First-principles data

Ru(0001) (clean surface), reaction Ru(cymene)(chd) → C16H21Ru* + H* (by C-H scission; Ru(cymene)(chd) = (1,3-cyclohexadiene)(p-cymene)ruthenium) at a full inhibitor layer of bis(dimethylamino)dimethylsilane (bound by SiMe2(NMe2)2 → SiC6H17N2* + ½ H2; 1.9 per nm²), less one molecule per cell,, 1.57 nm² cell by r2SCAN+rVV10 => TS bond length of the reacting C–H pair 1.49 angstrom, TS bond length of the reacting H–Ru pair 1.72 angstrom, TS bond length of the reacting C–Ru pair 2.15 angstrom
reaction Rh(hfac)(CO)2* + O* → Rh(CO)2* + CF3C(O)2CHC(CF3)O* on Rh(211), hfac: hexafluoroacetylacetonate by optB88-vdW//rev-vdW-DF2 (remark: the same calculation in rev-vdW-DF2 missed its lab check; the path may rise further; the barrier may be too low, as DFT didn't follow the whole path; a much lower path may exist; only an estimate, as no saddle converged) => activation barrier with respect to the separately adsorbed reactants 1.33 eV
the gas-phase dissociative electron attachment e⁻ + SbFCl2 → SbCl2⁻ + F by ωB97M-V//ωB97X-D3(BJ) (remark: not checked against measurements; a ground state's spin is unsure) => thermochemical onset at 0 K 2.71 eV
amorphous InGaZnO4 of low density (5.53 g/cm³), Ga atom (bonded to 4 O at 1.84 to 1.85 Å), defect-free, quenched sample 3 by LAK on r2SCAN geometries (remark: such values missed their lab check; a learned potential made the glass) => ⁷¹Ga NMR quadrupolar coupling parameter C_Q 12.2 MHz
Si₂N₂O [Cmc2₁, #36], B_{Si}, charge +1, spin 1, about C1 symmetry, nucleus: Si with 1 O at 1.61 Å and 3 N at 1.70 to 1.82 Å, 3.4 Å from the atom with the most spin, mean of 2 alike by DFT-HSE06 (remark: the isotropic part lacks core polarization) => ²⁹Si isotropic hf coupling (Axx + Ayy + Azz)/3 13.4 MHz, anisotropic ²⁹Si hyperfine constant b (A∥ = a + 2b) -0.26 MHz
a-Si₃N₄ with 4.3 NH₂/nm² and 4.3 NH/nm², reaction N-H* + MoO2(acac)2 → N-MoO2(acac)* + Hacac (MoO2(acac)2 = bis(acetylacetonato)dioxomolybdenum) at a full inhibitor layer of acetylacetone (enol) (bound by Hacac + NH2* → C5H7O2* + NH3; 3.4 per nm²), less one molecule per cell,, 1.16 nm² cell, gas at 10 Pa by transition-state theory on r2SCAN+rVV10 (remark: not checked against measurements; crowded by its periodic images; its edge-sharing tetrahedra may be unusually reactive; one patch of a glass that a learned potential made; the slab has a lower form; with estimated vibrations) => Arrhenius activation energy Ea with the adsorbed state as initial state, T = 250 °C 2.09 eV, log10 of the frequency factor for reaction of the adsorbed molecule in s⁻¹ at 250 °C 11.7, log k (base 10, k in s⁻¹) for the surface reaction from the adsorbed state at 250 °C -8.5
the reaction BCl2* → BCl* + Cl* on Mo(111) by harmonic transition-state theory on r2SCAN+rVV10//rev-vdW-DF2 (remark: the same calculation in rev-vdW-DF2 missed its lab check on barriers) => log10 of the rate constant of the forward reaction in s⁻¹ at 200 °C 11.8, log10 of the rate constant of the forward reaction in s⁻¹ at 300 °C 11.9, log10 of the rate constant of the forward reaction in s⁻¹ at 400 °C 12.1, log10 of the reverse rate coefficient in s⁻¹ per surface site at 300 °C, for unit coverages of the reacting species -2.1
gas-phase reaction SiH3(dmp) → SiH3 + dmp, dmp: 3-dimethylaminopropyl by a collision-limit estimate on ωB97M(2)//PBE0-D3(BJ) (remark: not checked against measurements) => upper-bound log10 k(p→∞) at 200 °C, with k in s⁻¹ -20.6, upper-bound log10 k(p→∞) at 300 °C, with k in s⁻¹ -13.5, upper-bound log10 k(p→∞) at 400 °C, with k in s⁻¹ -8.6
wurtzite Al₀.₆₇Sc₀.₃₃N with 4.17% Ca on the cation sublattice and 4.17% O on the anion sublattice, stress-free, one quasi-random Al30Sc16Ca2N46O2 cell, single domain by DFT (LDA) (remark: the same calculation in r2SCAN+rVV10 missed its lab check) => d33 46.4 pm/V, d31 -15.9 pm/V, d15 -2.4 pm/V, effective d33,f of a film clamped by its substrate, along c 19.85 pm/V
AlN (wurtzite), Gd content 33.3% of cation sites, (0001) film at -2% biaxial strain, one quasi-random Al32Gd16N48 cell, uniform polarization reversal through the layered hexagonal structure by DFT-PBEsol (remark: not checked against measurements) => ferroelectric switching barrier 444.9 meV per formula unit, end-point energy difference of the switching path (final minus initial) at fixed dopant arrangement 4.4 meV per formula unit
Ge-H bond cleavage in GeH(SiH₃)(OH)-H (SiGe cluster model) by aqueous OH⁻, 3 further explicit waters, etchant at 1 mol/L, associative path by ωB97M-V/C-PCM//B3LYP-D4 (remark: this method missed its lab check) => Gibbs free energy of the reactant complex relative to the separated reactants at 25 °C 9.2 kJ/mol, Gibbs free energy difference ΔG at 25 °C of transition state 1 (Ge-O formation accompanied by H transfer) with respect to the sum of the isolated reactants 36.7 kJ/mol, Gibbs free energy of the first intermediate (adduct) relative to the separated reactants at 25 °C 25.8 kJ/mol, G(INT2) − G(separated reactants) at 25 °C (bond broken, new group on the center) 82.8 kJ/mol, free energy of the third activated complex (H transfer) relative to the sum of the individual reactant free energies at 25 °C 83.3 kJ/mol, relative free energy of the product complex (PC) at 25 °C, with the sum of the isolated reactants set to zero 7.2 kJ/mol
electron-induced ion-pair dissociation of gaseous SeH(CF₃) into CF₃⁺ and SeH⁻ by r2SCAN-D4//ωB97X-D3(BJ) (remark: not checked against measurements) => thermochemical onset at 0 K 9.59 eV
YAg2 [I4/mmm], r2SCAN structure by DFT-HSE06 => ballistic conductance per unit area across the (001) plane 0.411 ×10¹⁵ S/m², ballistic conductance per unit area across the (100) plane 0.433 ×10¹⁵ S/m², ballistic conductance per unit area across the (110) plane 0.461 ×10¹⁵ S/m², ballistic conductance per unit area across the (101) plane 0.440 ×10¹⁵ S/m², ballistic conductance per unit area across the (111) plane 0.458 ×10¹⁵ S/m²
Si(111) with a monolayer of H (one on each outermost Si atom), etch step (*Si)GeCl3 → *SiCl + GeCl2(g) (GeCl2 leaving), 1.15 nm² cell by HSE06-D3(BJ)//r2SCAN+rVV10 (remark: its k-points omit Γ, so the gap may be too wide) => theoretical pre-reaction bandgap of the thin slab with surface states 1.85 eV, highest occupied level of the slab relative to the vacuum level before reaction -5.97 eV, E_LUMO (slab, before reaction, vs. vacuum) -4.12 eV, theoretical energy gap Eg of the thin slab with its surface states at the transition state 1.71 eV, theoretical HOMO–LUMO gap of the thin slab after the step (including surface states, any gaseous product removed) 1.85 eV, position of the slab's highest occupied electronic level after the step and loss of any gaseous product (vacuum level set to zero) -5.50 eV
amorphous In-Ga mixed oxide with a molar In-to-Ga ratio of 1:1, O atom (neighbours Ga at 1.81 Å (which has 5 O), In at 2.06 Å (5 O), In at 2.10 Å (5 O); 2.47 Å from the defect) at interstitial H (charge -1; as H on metal; nearest metals Ga at 1.7 Å, In at 2.0 Å, Ga at 3.3 Å, In at 3.3 Å and In at 3.4 Å) by DFT-r2SCAN (remark: not checked against measurements; a learned potential made the glass; usually not the lowest form at this charge; without the cell's charged background, about 0.2 eV higher per unit of positive charge; with the core hole its sign may differ) => initial-state O 1s binding energy relative to the average for oxygen in the defect-free film -0.78 eV, initial-state O 1s core-level binding energy shift relative to the same atom in the defect-free structure -0.61 eV
the gas-phase dissociation GaMe2(CH2Ph) → GaMe(CH2Ph) + CH3 by PBE0-D3(BJ)//ωB97X-D3(BJ) (remark: not checked against measurements) => bond dissociation energy (BDE) at 0 K 3.07 eV
diamond-cubic Ge [Fd-3m] by HSE06 (partly with r2SCAN force constants) + Boltzmann transport (3- and 4-phonon scattering) (remark: only informally compared with measurements) => lattice thermal conductivity at 300 K without isotope scattering 75.5 W/mK
elementary step Ir(cyclo[C(CHCH₃)CHCHCHCH])(ads) → Ir(ads) + cyclo[C(CHCH₃)CHCHCHCH](ads) on the Ir(211) surface by optB88-vdW//rev-vdW-DF2 (remark: this method puts whole depositions too far uphill) => reaction energy for separately adsorbed reactants and products 0.36 eV
Ti segregant at the N-terminated Mo(110)/TiN(111) coincidence interface, one solute atom per 0.98 nm², matched at 14:13 surface cells, rotated by 0.8°, TiN strained by 0.2% and -2.7% by RPBE (remark: the same calculation in r2SCAN missed its lab check; an idealized interface, with no sites tried inside the TiN; the fracture surfaces are metastable) => Rice-Wang embrittlement energy per solute atom, signed negative for embrittlers and positive for cohesion enhancers, solute ending up on the TiN fracture surface -1.95 eV
bixbyite In2O3 [Ia-3], vacancy of In, on the In site with 6 O neighbours at a mean 2.19 Å, net spin 1 μB at charge 0 and 0 μB at charge -1 by DD-r2SCAN (remark: one charge is never the lowest (negative U); the host also self-traps holes; from an extrapolated curve; such barriers missed their lab check, and real ones can be far lower) => classical hole capture barrier at charge -1 from the configuration coordinate diagram 0.25 eV
gaseous ZrCl(OEt), name: chloro(ethoxo)zirconium by ωB97M-V//ωB97X-D3(BJ) (remark: not checked against measurements) => vertical detachment energy (VDE) of the anion 1.17 eV
amorphous multicomponent oxide with In, Ga and Zn cations in a mole ratio of 1:4:1, O atom (bonded to 1 In and 2 Ga at 1.81 to 2.22 Å), defect-free, quenched sample 2 by HSE06 on r2SCAN geometries (remark: such values missed their lab check; a learned potential made the glass) => ¹⁷O C_Q 4.70 MHz
monoclinic (P21/c) HfO2 with Ba on 3.12% of the cation sites and compensating vacancies on 1.56% of the O sites, clamped to the polar phase's (111) plane at +3% biaxial strain, in its own lowest orientation, one quasi-random Hf31BaO63 cell by r2SCAN+rVV10 => average AIM (Bader) charge of Ba 1.53 e, average AIM (Bader) charge of Hf 2.72 e, average AIM (Bader) charge of O -1.36 e
splitting of adsorbed SiH₂N(CH₃)₂ into adsorbed SiHN(CH₃)₂ and one hydrogen adatom on the silicon-terminated (10-11) plane of hexagonal MoSi₂ by RPBE//rev-vdW-DF2 (remark: not checked against measurements; the surface itself rearranges) => reaction energy for separately adsorbed reactants and products -0.51 eV
gas-phase reaction Al(CH3O)(CH3)2 → Al(CH3O)(CH3) + CH3 by a collision-limit estimate on ωB97M-V//PBE0-D3(BJ) with Lindemann falloff (remark: not checked against measurements) => upper-limit log10 k (k in s⁻¹) at 300 °C with 100 Pa of N₂ as bath gas -14.6
formation of [Ta(C₄H₅NO₄)(OH)₃] from [TaO(OH)₃(H₂O)₂] and C₄H₇NO₄ in aqueous solution with release of 3 H₂O, ligand, in any protonation state: iminodiacetate by PBE0-D3(BJ)/SMD//B3LYP-D4 with 12 explicit outer waters (remark: not checked against measurements, and ωB97M-V/SMD's mean absolute error on binding constants is 1.8 log units) => log K at 25 °C 7.4
gaseous Ti(NH2)(NMe2)2, name: amidobis(dimethylamido)titanium by binary-encounter-Bethe (BEB) theory on Hartree-Fock orbitals with an ωB97M-V threshold (remark: not checked against measurements; Hartree-Fock's electronic state may differ from DFT's) => maximum total electron ionization cross section σ_max 22.0 Å², electron energy E_max at peak ionization cross section 76 eV
Ni5Al3 [Cmmm], stoichiometric crystal, with the a axis shorter than b by RPBE + transition-state theory with r2SCAN vibrations (remark: the same calculation in r2SCAN missed its lab check on diffusion in compounds; a lower path may exist) => Arrhenius activation energy of the b-axis net-transport diffusion coefficient (not the tracer one) of Ni at 300 °C 2.14 eV, base-10 logarithm of the net-transport diffusion coefficient of nickel along [010], as distinct from its tracer value, in cm²/s at 100 °C -30.5, base-10 logarithm of the net-transport diffusion coefficient of nickel along [010], as distinct from its tracer value, in cm²/s at 300 °C -20.4, base-10 logarithm of the net-transport diffusion coefficient of nickel along [010], as distinct from its tracer value, in cm²/s at 400 °C -17.6
bare Cu(111), reaction HfCp(NMe2)3 → C11H22HfN3* + H* (by C-H scission; HfCp(NMe2)3 = (cyclopentadienyl)tris(dimethylamido)hafnium) at a full inhibitor layer of 2,2,6,6-tetramethyl-3,5-heptanedione (enol) (bound by Hthd → C11H19O2* + ½ H2; 1.3 per nm²), 1.48 nm² cell, gas at 10 Pa by transition-state theory on r2SCAN+rVV10 (remark: not checked against measurements; the inhibitors move aside, over an unknown barrier; with estimated vibrations) => Arrhenius activation energy Ea with the adsorbed state as initial state, T = 250 °C 0.95 eV, log10 of the frequency factor for reaction of the adsorbed molecule in s⁻¹ at 250 °C 12.7, log k (base 10, k in s⁻¹) for the surface reaction from the adsorbed state at 250 °C 3.6, log10 of the probability of reaction per gas-surface collision at 250 °C -7.5
amorphous multicomponent oxide with In, Ga and Zn cations in a mole ratio of 3:2:1, In atom (with a share of the trapped electrons; neighbours O at 2.11, 2.15 and 2.20 Å; nearest metal In at 2.80 Å; 2.22 Å from the defect) at an O vacancy holding one H (charge -1; as H on metal; the missing O was bonded to 2 In and 2 Ga; nearest metals Ga at 2.0 Å, In at 2.1 Å, In at 2.2 Å, Ga at 2.2 Å and In at 3.5 Å) by HSE06 on r2SCAN geometries (remark: such values missed their lab check, which had only other elements; a learned potential made the glass; metals trap two of the electrons, and in HSE06 such forms are almost never as stable as charge +1) => C_Q(¹¹⁵In) -401 MHz, EFG asymmetry parameter η 0.07
amorphous multicomponent oxide with In, Ga and Zn cations in a mole ratio of 1:3:6, O atom (neighbours Zn at 1.86 Å (which has 4 O), Zn at 1.90 Å (5 O), Zn at 1.92 Å (4 O)), defect-free, quenched sample 1 by DFT-r2SCAN (remark: not checked against measurements; a learned potential made the glass) => initial-state O 1s binding energy relative to the average for oxygen in the defect-free film -0.86 eV
gas-phase dissociative attachment (e + C₂H₃F → CH₂⁻ + CHF), parent molecule: fluoroethylene by ωB97M-V//ωB97X-D3(BJ) (remark: not checked against measurements) => thermochemical onset at 0 K 6.27 eV